First-principles data

* H_O in a-InGaZnO4 (cooling rate 270 K/ps): DD-PBE0 (remark: a learned potential made the glass; not checked against measurements; in r2SCAN it would probably ionise first at some sites) σ of the lowest single-hop energy barrier over sites, metal-bound H → hydroxyl, charge +1 0.28 eV, site-to-site variation (standard deviation) of the lowest single-step migration energy, H moving among metals at charge +1 0.57 eV
* O vacancy with two H inside, in amorphous InGaZnO (cation ratio In:Ga:Zn = 4:2:3): HISS (remark: a learned potential made the glass; not checked against measurements; in r2SCAN it would probably ionise first at some sites) site-to-site variation (standard deviation) of the lowest single-step migration energy, H moving among metals at charge 0 0.50 eV
* oxygen vacancy in amorphous In–Zn–O (In:Zn = 1:5): DD-PBE0 (remark: a learned potential made the glass; not checked against measurements) standard deviation across sites of the minimum activation energy for a single vacancy jump, in the +2 charge state 0.36 eV